{"compound": "an NbOI2-type monolayer of NbOBr2", "system": "at -2% biaxial strain, relaxed from a polar start", "method": "r2SCAN+rVV10", "remark": "not checked against measurements; it has no polar well", "lattice constant along the metal-oxygen chain axis [Å]": 3.792, "lattice constant along the halogen-bridged axis [Å]": 6.859, "thickness t between the top and bottom planes of atoms [Å]": 4.24, "metal dimerization (long minus short metal-metal distance across the halogen bridges) [Å]": 0.943, "2D stress along the metal-oxygen chain axis (positive if tensile) [N/m]": -3.11, "2D stress along the halogen-bridged axis (positive if tensile) [N/m]": -1.60}